At the PBEsol level, Ni4MnV5 in P4/mmm, no. 123 shows an average DOS within approximately ±0.2 eV of the Fermi level of 1.007 states/eV per atom, a spin polarization near the Fermi level of 10.96 %, an elastic stiffness coefficient c11 of 394.7 GPa, an elastic stiffness coefficient c12 of 96.78 GPa, an elastic stiffness coefficient c13 of 165.9 GPa and an elastic stiffness coefficient c33 of 368.1 GPa.
According to HSE06, CoAg2Cu2 in I4/mmm has an average DOS within approximately ±0.2 eV of the Fermi level of 0.230 states/eV per atom, a spin polarization near the Fermi level of -6.00 % and a largest local magnetic moment (spin contribution) of 1.868 μB.
According to WC, AlMn3Cr2 in P4/mmm, no. 123 (at 10 GPa) has an average DOS within approximately ±0.2 eV of the Fermi level of 0.675 states/eV per atom.
At the r2SCAN+SOC level, Au2Rh3IrLa4 in Cm, no. 8 ([100] axis strained uniaxially by +1.5%) shows an average DOS within approximately ±0.2 eV of the Fermi level of 0.611 states/eV per atom.